Task: estimate the scalar-relativistic r2SCAN result for an isolated neutral Si–Nb atom pair (lowest-lying state found, taken as positive with the positive pole at Nb).
Answer: dipole moment function μ(R) at R = 1.1 Å 2.16 D, dipole moment function μ(R) at R = 1.2 Å 2.58 D, dipole moment function μ(R) at R = 1.3 Å 2.68 D, dipole moment function μ(R) at R = 1.4 Å 2.59 D, dipole moment function μ(R) at R = 1.5 Å 0.91 D and dipole moment function μ(R) at R = 1.6 Å 0.62 D